Task: estimate the r²SCAN result for Cr2NbMoN4 (P3m1).
Answer: lattice constant a 2.799 Å and lattice constant c 10.88 Å